Computed values

Q: What does MACE-MPA-0 (machine-learned potential) give for Heusler ZrRu2Sn?
A: The wavenumber of the lowest-lying optical phonon at the Brillouin zone centre (negative if imaginary) is 194.8 cm^-1.